First-principles data

| Compound | Space group | Case | Theory | Remark | Result |
|---|---|---|---|---|---|
| GdLuBr6 | - | sheet | PBE | - | net moment 0.88 μB/atom |
| BeTa₂ | I4/mcm, tetragonal | - | revTPSS | doubtful: it includes the strain energy of another functional's geometry | energy of formation -0.16 eV/atom |